Computed values

When iridium diboride (IrB₂) [Pmmn] is calculated with AM05, the average DOS within approximately ±0.2 eV of the Fermi level is 0.272 states/eV per atom. We ran WC on Zr₂TiGa [P4/mmm] (constrained to the Zr₂TiSn lattice) and found that its average DOS within approximately ±0.2 eV of the Fermi level is 1.023 states/eV per atom.